Relaxed structures from a DFT study of randomly placed Pd atoms on W sites in W (Im-3m); 3.0 per 100 lattice sites

They can include metastable forms, forms that only their symmetry keeps from distorting, and reference structures, such as a clean host or a free molecule. Many lattices were held, and may come from another functional. Learned potentials proposed many of the starting structures, and made any amorphous part.

A periodic cell (6 Pd and 194 W atoms), relaxed in PBEsol with the lattice free:
200
Lattice="-3.1419 -6.2836 -12.568 3.1412 -12.5651 6.2831 -14.1411 -1.5713 4.7139" pbc="T T T"
W -4.729 -7.85 -10.992
W -6.291 -9.426 -9.431
W -3.139 -9.427 -9.425
W -6.284 -6.287 -9.426
W -3.139 -6.284 -9.428
W -1.568 -14.136 -7.854
W -4.712 -10.996 -7.851
W -1.573 -10.995 -7.866
W -7.854 -7.856 -7.855
W -10.985 -7.831 -7.877
W -4.707 -7.849 -7.862
W -4.714 -4.712 -7.854
W -7.849 -11 -7.814
W -14.157 -7.823 -7.842
W -6.291 -15.714 -6.278
W -3.148 -15.71 -6.283
W -12.573 -12.56 -6.284
W -9.439 -12.591 -6.298
W -6.265 -12.59 -6.3
W -3.139 -12.565 -6.285
W -15.709 -9.428 -6.286
W -12.563 -9.407 -6.318
W -9.447 -9.402 -6.3
W -6.264 -9.404 -6.304
W -3.14 -9.425 -6.285
W -9.42 -6.28 -6.274
W -6.285 -6.281 -6.283
W -3.143 -6.282 -6.282
W -12.562 -6.248 -6.277
W -7.86 -17.3 -4.727
W -4.721 -17.281 -4.711
W -1.573 -17.278 -4.714
W -14.144 -14.134 -4.712
W -11.002 -14.135 -4.719
W -7.859 -14.117 -4.716
W -4.714 -14.137 -4.713
W -1.561 -14.136 -4.714
W -14.129 -10.994 -4.713
W -10.962 -10.994 -4.713
Pd -7.862 -10.994 -4.724
W -4.752 -10.995 -4.702
W -1.583 -10.998 -4.715
W -14.138 -7.859 -4.715
W -11.003 -7.857 -4.726
W -7.86 -7.887 -4.715
W -4.716 -7.854 -4.713
W -1.578 -7.862 -4.718
W -7.855 -4.709 -4.712
W -4.715 -4.712 -4.713
W -1.571 -4.714 -4.715
W -12.578 -12.56 -3.151
W -12.569 -9.424 -3.155
W -9.45 -18.863 -3.121
W -6.263 -18.841 -3.112
W -12.567 -15.71 -3.143
W -9.424 -15.719 -3.105
W -6.286 -15.708 -3.14
W -3.145 -15.708 -3.144
W -0.004 -15.706 -3.142
W -9.443 -12.587 -3.122
W -6.263 -12.574 -3.131
W -3.145 -12.565 -3.147
W -0.003 -12.568 -3.144
W -15.71 -9.427 -3.143
W -9.443 -9.406 -3.122
W -6.262 -9.411 -3.126
W -3.14 -9.424 -3.145
W -15.717 -6.289 -3.138
W -12.567 -6.285 -3.129
W -9.421 -6.286 -3.136
W -6.283 -6.281 -3.139
W -3.145 -6.285 -3.142
W -6.29 -3.143 -3.142
W -3.147 -3.142 -3.139
W -14.148 -17.279 -1.571
W -11.023 -17.288 -1.583
W -7.842 -17.297 -1.596
W -4.706 -17.273 -1.563
W -14.145 -14.137 -1.57
W -11.027 -14.123 -1.586
W -7.843 -14.119 -1.594
W -4.708 -14.143 -1.562
W -1.564 -14.142 -1.58
W -14.139 -10.996 -1.57
W -10.998 -10.991 -1.569
W -7.859 -10.989 -1.61
W -1.574 -10.996 -1.571
W -14.142 -7.853 -1.573
W -11.008 -7.847 -1.571
W -7.867 -7.845 -1.575
W -4.712 -7.848 -1.566
W -1.565 -7.846 -1.576
W -14.143 -4.712 -1.571
W -11.005 -4.715 -1.579
W -7.863 -4.71 -1.575
W -4.698 -4.717 -1.572
W -1.529 -4.71 -1.572
W -1.559 -1.572 -1.569
W -4.717 -10.995 -1.534
W -12.575 -18.845 0.005
W -12.537 -15.707 -0.001
Pd -9.42 -15.698 -0.007
W -6.32 -15.71 0.002
W -3.153 -15.707 0.003
W -0.003 -15.706 0.001
W -12.57 -12.565 0.001
W -9.428 -12.603 0.004
W -6.303 -12.586 -0.02
W -3.122 -12.585 -0.02
W 0.004 -12.567 0
W -12.568 -9.427 -0.004
W -9.422 -9.446 0
W -6.303 -9.406 -0.016
W -3.122 -9.405 -0.022
W 0.001 -9.429 0.001
W -12.576 -6.289 0.032
W -9.422 -6.287 0.002
W -6.28 -6.285 -0.002
W -3.146 -6.278 0
W -0.022 -6.305 0.018
W -9.436 -3.151 0.015
W -6.27 -3.174 -0.012
W -3.146 -3.142 0.002
W -0.014 -3.117 0.014
W 0 0.001 -0.001
W -10.998 -4.708 1.503
W -7.836 -4.706 1.549
W -11.018 -17.296 1.588
W -7.837 -17.298 1.586
W -11.021 -14.12 1.591
W -7.838 -14.117 1.594
W -4.714 -14.1 1.583
W -1.575 -14.136 1.569
W 1.565 -14.129 1.566
W -14.137 -11 1.571
W -10.986 -10.996 1.57
W -7.822 -10.99 1.559
Pd -4.714 -10.996 1.57
W -1.612 -10.995 1.57
W 1.556 -10.995 1.57
W -14.163 -7.873 1.551
W -10.977 -7.874 1.551
W -4.716 -7.89 1.574
W -1.578 -7.86 1.575
W -7.857 -7.845 1.568
W -14.161 -4.689 1.552
W -4.713 -4.723 1.586
W -1.575 -4.712 1.572
W -4.751 -1.575 1.574
Pd -7.829 -1.536 1.554
W -12.567 -15.705 3.14
W -9.423 -15.708 3.107
W -9.428 -12.563 3.142
W 0.003 -12.565 3.145
W -12.576 -12.547 3.147
W -12.568 -9.384 3.143
W -9.43 -9.414 3.142
W 0.005 -9.425 3.139
Pd -12.576 -6.29 3.14
W -6.298 -6.283 3.136
W -3.15 -6.277 3.139
W -0.004 -6.283 3.143
W -9.463 -6.247 3.144
W -12.53 -3.181 3.14
W -6.281 -15.706 3.151
W -6.295 -12.58 3.166
W -3.123 -12.586 3.166
W -6.302 -9.405 3.168
W -3.123 -9.406 3.165
Pd -9.438 -3.158 3.164
W -6.3 -3.166 3.161
W -10.996 -14.138 4.718
W -7.865 -14.146 4.721
W -1.569 -14.144 4.722
W -11.002 -10.999 4.709
W -7.867 -10.99 4.703
W -4.719 -10.997 4.679
W -1.568 -10.991 4.709
W 1.571 -10.996 4.71
W -10.977 -7.866 4.728
W -7.866 -7.853 4.708
W -4.717 -7.855 4.713
W -1.561 -7.853 4.712
W -7.823 -4.731 4.725
W -4.719 -14.14 4.75
W -10.994 -4.709 4.764
W -9.426 -15.706 6.271
W -9.437 -12.563 6.28
W -3.126 -12.551 6.274
W -0.001 -12.57 6.285
W -6.318 -12.549 6.273
W -12.569 -9.428 6.286
W -9.418 -9.428 6.291
W -6.282 -9.427 6.302
W -12.577 -6.291 6.251
W -7.851 -14.116 7.839
W -10.992 -14.135 7.857
W -10.999 -10.994 7.855
W -7.854 -10.991 7.858
W -9.434 -12.585 9.416

A periodic cell (6 Pd and 194 W atoms), relaxed in PBEsol with the lattice free:
200
Lattice="0.0021 -6.2774 -12.566 -12.5711 -6.2798 3.1448 -6.2881 12.5659 -6.2874" pbc="T T T"
W -6.286 6.288 -18.82
W -7.877 4.701 -17.3
W -12.578 0.014 -15.703
W -6.297 0.048 -15.723
W -9.427 3.144 -15.708
W -12.572 3.152 -15.71
W -6.284 3.188 -15.711
Pd -6.285 6.288 -15.694
Pd -4.733 -1.562 -14.151
W -17.266 1.594 -14.155
W -17.27 -1.577 -14.149
W -14.137 -1.564 -14.14
W -10.977 -1.561 -14.137
W -7.817 -1.566 -14.142
W -4.716 1.542 -14.139
W -14.141 1.578 -14.138
W -10.994 1.575 -14.141
W -7.858 1.574 -14.128
W -11.005 4.716 -14.141
W -7.879 4.693 -14.121
W -4.698 4.687 -14.119
W -9.425 -6.271 -12.565
W -15.714 -3.13 -12.562
W -12.574 -3.135 -12.566
W -3.13 -3.148 -12.558
W -15.754 0.006 -12.568
W -12.591 0.012 -12.572
W -9.432 0.005 -12.569
W -6.298 0.031 -12.552
W -15.715 3.147 -12.571
W -12.573 3.145 -12.569
W -9.433 3.137 -12.551
W -6.285 3.148 -12.568
W -9.427 6.285 -12.569
W -6.283 6.288 -12.608
W -6.309 -3.155 -12.544
W -9.429 -3.135 -12.546
W -3.124 0.026 -12.547
W -7.859 -7.852 -10.993
W -14.174 -7.845 -10.991
W -11.011 -7.849 -10.99
W -4.716 -7.846 -10.993
W -14.145 -4.706 -11.009
W -11.023 -4.72 -11.013
W -7.844 -4.728 -11.008
W -4.714 -4.704 -10.997
W -1.584 -4.694 -11.009
W -14.142 -1.566 -10.997
W -11.016 -1.554 -11.018
W -4.705 -1.569 -11.038
W -7.836 -1.535 -11.013
W -17.26 1.599 -10.974
W -14.137 1.575 -10.984
W -10.997 1.583 -10.999
W -7.864 1.588 -10.954
W -4.72 1.575 -10.994
W -14.146 4.715 -10.999
W -11.005 4.724 -11.004
W -7.863 4.72 -10.996
W -4.716 4.715 -11.006
W -7.858 7.855 -10.994
W -12.568 -9.415 -9.421
W -9.42 -9.4 -9.431
W -12.568 -6.274 -9.424
W -6.271 -6.276 -9.425
W -3.104 -6.277 -9.425
W -9.424 -6.237 -9.426
W -15.696 -3.138 -9.419
W -12.537 -3.136 -9.422
Pd -9.406 -3.144 -9.421
W -6.327 -3.134 -9.418
W -3.156 -3.136 -9.423
W -9.467 -0.051 -9.446
W -15.711 0.008 -9.428
W -12.577 0.001 -9.43
W -6.27 -0.01 -9.435
W -3.146 0.004 -9.42
W -12.573 3.138 -9.429
W -3.143 3.141 -9.426
W -15.712 3.152 -9.422
W -9.449 3.158 -9.412
W -6.27 3.175 -9.44
W -12.579 6.292 -9.431
W -9.425 6.284 -9.425
W -6.285 6.29 -9.443
W -6.289 9.427 -9.427
W -14.139 -7.846 -7.854
W -10.998 -7.846 -7.853
W -7.859 -7.849 -7.853
W -4.715 -4.707 -7.857
W -14.146 -1.561 -7.853
W -4.713 -1.565 -7.87
W -1.571 -1.562 -7.858
W -17.286 1.577 -7.851
W -10.99 1.558 -7.878
Pd -7.851 1.557 -7.885
W -4.75 1.576 -7.855
W -17.296 4.722 -7.862
W -14.146 4.715 -7.857
W -11.009 4.734 -7.894
W -7.84 4.703 -7.873
W -7.848 7.848 -7.857
W -10.999 7.857 -7.858
W -14.141 -4.7 -7.847
W -11.016 -4.723 -7.837
W -7.838 -4.723 -7.829
W -1.589 -4.687 -7.832
W -11.016 -1.551 -7.84
W -7.836 -1.506 -7.828
W -14.138 1.576 -7.817
W -4.712 4.715 -7.838
W -12.574 -9.456 -6.279
W -12.579 -6.292 -6.276
W -9.429 -6.277 -6.282
W -6.28 -6.285 -6.279
W -12.569 -3.14 -6.281
W -9.425 -3.131 -6.32
W -6.288 -3.136 -6.282
W -3.149 -3.132 -6.281
W 0 -3.141 -6.283
W -15.737 -0.013 -6.302
W -12.558 -0.007 -6.296
W -9.447 0.013 -6.26
W -3.144 0.005 -6.281
W -3.153 3.142 -6.288
W -15.724 3.166 -6.305
W -12.507 3.17 -6.31
Pd -9.449 3.16 -6.254
W -6.301 3.16 -6.266
W -9.43 6.25 -6.282
W -15.716 6.289 -6.282
W -12.573 6.287 -6.284
W -6.288 6.285 -6.291
W -9.435 9.409 -6.292
W -6.288 9.425 -6.286
W -6.268 -0.003 -6.248
W -10.998 -7.843 -4.712
W -14.153 -4.693 -4.711
W -11 -4.706 -4.712
W -7.857 -4.708 -4.711
W -4.712 -4.707 -4.712
W -11.003 -1.575 -4.707
W -7.863 -1.569 -4.71
W -4.709 -1.575 -4.708
W -1.57 -1.57 -4.716
W -14.141 -1.532 -4.715
W -11.053 1.536 -4.695
W -7.852 1.55 -4.733
W -17.253 1.574 -4.71
Pd -14.147 1.586 -4.718
W -4.713 1.575 -4.714
W -17.286 4.712 -4.716
W -14.142 4.675 -4.718
W -11.015 4.731 -4.699
W -7.824 4.725 -4.699
W -4.716 4.713 -4.664
W -14.145 7.841 -4.714
W -10.999 7.854 -4.718
W -7.863 7.857 -4.721
W -4.715 7.851 -4.716
W -9.432 -3.137 -3.155
W -9.427 3.142 -3.165
W -6.304 3.119 -3.159
W -3.125 3.124 -3.167
W -12.572 -6.28 -3.14
W -9.427 -6.276 -3.138
W -12.576 -3.141 -3.141
W -6.289 -3.141 -3.141
W -3.144 -3.141 -3.137
W -15.728 -0.018 -3.126
W -12.561 -0.02 -3.12
W -9.422 0.006 -3.139
W -6.278 -0.004 -3.137
W -3.14 0 -3.14
W -15.728 3.16 -3.129
W -12.543 3.161 -3.126
W -15.718 6.288 -3.143
W -9.429 6.28 -3.145
W -14.134 -4.715 -1.576
W -10.998 -4.709 -1.569
W -7.857 -4.708 -1.565
W -14.142 -1.568 -1.568
W -10.991 -1.574 -1.56
W -7.857 -1.566 -1.569
W -4.712 -1.563 -1.568
W -1.571 -1.57 -1.573
W -14.136 1.583 -1.609
W -10.997 1.573 -1.57
W -7.86 1.573 -1.584
W -4.717 1.602 -1.572
W -1.574 1.572 -1.572
W -12.571 -6.277 0.016
W -12.57 -3.139 0.002
W -9.425 -3.137 0
W -6.283 -3.142 0.001
W -15.695 0.024 -0.011
W -12.574 -0.005 -0.004
W -6.28 -0.007 -0.004
W -3.141 -0.004 0.002
W -10.999 -4.712 1.573

A periodic cell (6 Pd and 194 W atoms), relaxed in PBEsol with the lattice free:
200
Lattice="0.0009 12.568 6.2857 -0.0023 6.2833 -12.5699 -15.7106 0.0003 -0.0027" pbc="T T T"
W -14.143 7.857 -10.999
W -10.998 7.854 -10.997
W -7.856 7.853 -10.996
W -4.713 7.857 -10.997
W -1.575 7.871 -10.994
W -3.142 6.24 -9.431
W -12.576 6.29 -9.435
W -9.43 6.279 -9.43
W -6.279 6.277 -9.437
W -0.005 6.283 -9.429
W -12.572 9.428 -9.431
W -9.429 9.425 -9.432
W -6.285 9.423 -9.43
W -3.144 9.411 -9.444
W -0.004 9.424 -9.43
W -3.168 12.548 -9.407
W -15.691 12.551 -9.409
W -6.292 12.567 -9.417
W -14.143 4.711 -7.858
W -11.02 4.728 -7.882
W -7.836 4.72 -7.877
W -14.139 7.855 -7.858
W -10.997 7.854 -7.854
W -7.859 7.852 -7.857
W -4.716 7.853 -7.857
W -1.574 7.856 -7.857
W -14.135 10.99 -7.852
W -10.995 10.998 -7.853
W -7.858 10.994 -7.859
W -4.719 10.988 -7.853
W -1.576 10.998 -7.853
W -14.147 14.133 -7.85
W -10.997 14.14 -7.858
W -7.849 14.131 -7.852
W -4.713 14.136 -7.863
W -1.577 14.138 -7.897
W -4.73 4.727 -7.844
W -1.554 4.73 -7.838
W -15.704 3.143 -6.286
W -12.531 3.145 -6.286
W -6.319 3.142 -6.284
W -3.144 3.149 -6.277
Pd -9.453 3.157 -6.262
W -9.431 6.241 -6.287
W -15.699 6.297 -6.289
W -12.568 6.286 -6.286
W -6.296 6.293 -6.287
W -3.143 6.283 -6.286
W -12.567 9.426 -6.287
W -9.435 9.408 -6.296
W -6.287 9.424 -6.287
W -3.137 9.419 -6.295
W -0.001 9.428 -6.286
W -15.709 12.562 -6.29
W -12.568 12.569 -6.288
W -9.429 12.567 -6.286
W -6.291 12.56 -6.256
W -3.144 12.571 -6.285
W -15.709 15.707 -6.287
W -12.57 15.71 -6.284
W -9.434 15.715 -6.277
W -6.284 15.705 -6.287
W -3.135 15.716 -6.252
W -4.715 14.134 -4.765
W -14.143 4.708 -4.719
W -11.027 4.728 -4.69
W -7.839 4.724 -4.698
W -4.732 4.725 -4.734
W -1.553 4.729 -4.732
W -7.856 7.849 -4.716
W -4.713 7.848 -4.714
W -14.141 7.855 -4.715
W -10.997 7.856 -4.715
W -1.576 7.854 -4.701
W -14.142 10.998 -4.713
W -11.001 10.999 -4.701
W -7.878 10.972 -4.736
W -4.689 10.974 -4.734
W -1.57 10.995 -4.712
W -14.137 14.139 -4.712
W -10.999 14.14 -4.715
W -1.551 14.115 -4.746
W -7.877 14.159 -4.725
W -14.135 17.279 -4.713
W -10.997 17.281 -4.729
W -7.86 17.279 -4.716
W -4.734 17.297 -4.734
W -1.55 17.303 -4.737
W -9.418 3.147 -3.186
Pd -6.295 12.546 -3.15
W -12.564 12.561 -3.152
Pd -3.131 15.719 -3.155
W -12.579 3.146 -3.145
W -6.25 3.146 -3.147
Pd -3.138 3.147 -3.144
W -0.038 3.144 -3.144
W -12.576 6.293 -3.135
W -9.428 6.287 -3.142
W -6.278 6.303 -3.136
W -3.143 6.25 -3.144
W -0.003 6.284 -3.146
W -12.568 9.428 -3.143
W -9.426 9.427 -3.146
W -3.143 9.427 -3.145
W -0.002 9.428 -3.143
W -6.283 9.464 -3.143
W -9.389 12.565 -3.148
W -3.179 12.605 -3.14
W -0.013 12.568 -3.14
W -12.578 15.709 -3.145
W -9.417 15.708 -3.105
W -6.244 15.672 -3.145
W -0.043 15.707 -3.142
W -14.143 1.58 -1.568
W -10.995 1.572 -1.567
W -7.854 1.579 -1.567
W -4.731 1.551 -1.557
W -1.554 1.553 -1.553
W -14.133 4.705 -1.582
W -10.997 4.711 -1.569
W -7.86 4.71 -1.575
W -4.738 4.723 -1.562
W -14.148 7.849 -1.579
W -7.849 7.845 -1.579
W -10.997 7.852 -1.573
W -4.711 7.856 -1.573
W -14.134 11.006 -1.58
W -4.696 10.986 -1.563
W -1.573 10.996 -1.57
W -14.146 14.149 -1.58
W -11.013 14.118 -1.596
W -7.849 14.145 -1.575
W -1.559 14.12 -1.554
W -1.55 4.732 -1.55
W -1.575 7.855 -1.538
W -10.998 10.996 -1.532
W -7.881 10.972 -1.55
W -4.714 14.143 -1.519
W -15.698 -0.001 -0.004
W -12.565 0.001 -0.001
W -9.43 0 -0.001
W -3.14 0 -0.003
W -12.567 3.143 -0.003
W -9.427 3.143 -0.017
W -6.284 3.143 -0.002
W -3.144 3.138 -0.036
W -0.002 3.143 0.003
W -15.686 6.277 -0.013
W -12.565 6.284 0.004
W -9.428 6.283 0.001
W -6.293 6.292 0.01
W -3.163 6.266 -0.017
W -15.695 9.444 -0.018
W -12.583 9.41 -0.016
W -9.414 9.41 -0.011
W -6.284 9.426 0
W -3.156 9.438 -0.008
W -15.704 12.559 -0.002
W -12.588 12.59 -0.016
W -9.406 12.643 -0.023
W -6.291 12.553 -0.039
W -3.143 12.571 0.003
W -14.139 4.715 1.569
W -10.997 4.726 1.573
W -7.855 4.713 1.571
W -4.714 4.713 1.573
W -1.571 4.752 1.576
Pd -1.569 7.843 1.582
W -14.175 7.858 1.57
W -11.005 7.892 1.569
W -7.846 7.854 1.57
W -4.678 7.857 1.57
W -14.106 10.998 1.569
Pd -10.981 11.005 1.552
W -7.893 10.994 1.572
W -4.722 10.997 1.571
W -1.565 10.957 1.572
W -14.145 14.139 1.565
W -11.025 14.081 1.596
W -7.831 14.119 1.583
W -4.724 14.124 1.557
W -1.552 14.106 1.554
W -12.561 6.286 3.139
W -9.427 6.284 3.142
W -6.285 9.427 3.141
W -6.275 12.56 3.134
W -3.138 12.609 3.142
W -0.004 12.569 3.141
W -15.695 9.448 3.159
W -12.583 9.415 3.154
W -9.406 9.41 3.159
W -3.161 9.457 3.174
W -12.589 12.58 3.165
W -9.407 12.591 3.164
W -14.133 11.003 4.719
W -10.993 10.999 4.677
W -7.855 10.996 4.713
W -4.717 10.999 4.715
W -1.571 10.996 4.71
W -6.298 12.566 6.281
